Calculated properties

At the isotropic Eliashberg theory in PBEsol level, ScRuSb (F-43m) shows a superconducting temperature by isotropic Eliashberg theory of 9.8 K.
At the r2SCAN+rVV10 level, Cs3AgAuI5 (Cc) shows a net magnetic moment of 0.0 μB per atom.
At the r2SCAN+rVV10 level, YAl₂SbSe₆ (Pm) shows a density of 4.43 g/cm³, an energy above competing phases of 39 meV/atom and a cohesive energy of 4.16 eV/atom.
According to optB86b-vdW, niobium(V) oxynitride (I4₁md) has a density of 5.16 g/cm³.